When hexagonal Hf(0001) on tetragonal Ba4Sb2O(001) is calculated with r2SCAN+rVV10, the shortest interatomic distance across the interface is 2.97 Å and the interface dipole barrier is 2.25 eV. We ran a dielectric-dependent hybrid+SOC on PbZr0.75Sn0.25O3/La0.5Bi0.5ScO3 on BaSnO3(001) (remark: this method failed a lab check: barrier for electrons) and found that its conduction-band offset (second layer minus the first layer) is 0.349 eV. We ran r2SCAN with hybrid band edges on the amorphous Sn0.6La0.4O1.8/4H-SiC heterojunction (remark: a learned potential made the glass; this method failed a lab check: barrier for electrons) and found that its ΔEc (barrier for electrons) is -1.04 eV. We ran r2SCAN+rVV10 with HSE06 band edges on orthorhombic Nb2B3(010) on tetragonal NaMgAs(001) (remark: this method failed a lab check: a barrier's change between two metals on one substrate) and found that its electron injection barrier is -0.19 eV and its hole injection barrier is 1.95 eV. We ran r2SCAN+rVV10 on orthorhombic YF3(010) on cubic TiN(100) (remark: an idealized interface; this method failed its lab check) and found that its reciprocal of the relaxed-ion interface capacitance per unit area is -0.7 m²/F and its interface contribution to EOT (relaxed ions) is -0.2 Å. When P63mc AlN(11-20) on 4H SiC(11-20) is calculated with r2SCAN+rVV10 with HSE06 band edges (remark: this method missed its lab check), the valence-band offset (film minus the substrate) is -1.99 eV and the conduction-band offset (film minus the substrate) is 0.52 eV. We ran r²SCAN on fluorine in an interstitial site at the 4H-SiC(0001)/TiN(111) interface (3.05×10¹⁴ cm⁻²) (remark: the contact is strongly strained; an idealized interface; this method failed its lab check on Si and Ge) and found that its site energy of the impurity at an interstitial position inside 4H-SiC, measured from the main interface site is 1.67 eV, its ΔE (main interface site → interfacial interstitial site) is 0.00 eV and its E(interstitial in TiN bulk) − E(main interface site) is 1.18 eV. When I4/m Hf5Te4(110) on R-3c In5Cl9(01-12) is calculated with r2SCAN+rVV10, the shortest interatomic distance across the interface is 2.49 Å and the interface dipole barrier is -0.90 eV. When the MgCu2–6H-SiC(0001) interface is calculated with r²SCAN, the specific interfacial energy is 1.60 J/m2. We ran r2SCAN+rVV10 on orthorhombic TlF(100) on orthorhombic TiP2S6(100) and found that its interfacial work of separation is 0.12 J/m2, its shortest interatomic distance across the interface is 3.08 Å and its interface dipole barrier is -0.03 eV. When the NbPtSi–AlP(001) interface is calculated with r²SCAN, the specific interfacial energy is 1.10 J/m2. When the Hf2Si–Si(100) interface is calculated with r2SCAN with HSE06 band edges (remark: this method failed its lab check), the electron injection barrier is 0.32 eV and the hole injection barrier is 0.80 eV. We ran r²SCAN on the crystalline TaTi/amorphous HfO2 interface, with 2 interfacial O atoms per nm² (remark: a learned potential made the glass; this method failed its lab check) and found that its Φm,eff is 3.635 eV. When Pm-3m BaSnO3(110) on P213 ZrOS(110) is calculated with r2SCAN+rVV10, the interfacial work of separation is 1.77 J/m2, the shortest interatomic distance across the interface is 2.05 Å and the interface dipole barrier is -0.86 eV. We ran r2SCAN+rVV10 with HSE06 band edges on rhombohedral RbDyS2(0001) with a hexagonal WS2(0001) overlayer (remark: 4f levels left out) and found that its valence-band offset (film minus the substrate) is -0.65 eV and its conduction-band offset (film minus the substrate) is -2.28 eV. When the PdCu3–AlGaN2(0001) interface is calculated with r²SCAN, the specific interfacial energy is 1.48 J/m2.